First-principles data

crystal & system & functional & remark & result \\
\hline
Ga on As's site near the interface of pseudomorphic In0.5Ga0.5As on InP(001) & 1.0 Å into the In0.5Ga0.5As from interface 1, at a site bonded to 1 Ga + 3 In & HISS & one site in one model; not converged with the cell's size; the same calculation in HSE06 missed its lab check & (0/-1) charge transition level above the VBM of In$_{0.5}$Ga$_{0.5}$As 0.56 eV \\
V_Ga near the Al$_{2}$O$_{3}$/In$_{0.5}$Ga$_{0.5}$As(001) interface with As termination & 8.3 Å from interface 1 toward the In$_{0.5}$Ga$_{0.5}$As bulk, top As-terminated (001) In$_{0.5}$Ga$_{0.5}$As/Al$_{2}$O$_{3}$ boundary, bonds to 4 As & DFT-r2SCAN & one site in one model; one charge is only metastable; not converged with the cell's size; the same calculation in HSE06 missed its lab check & (-2/-3) charge transition level above the VBM of In$_{0.5}$Ga$_{0.5}$As 0.34 eV \\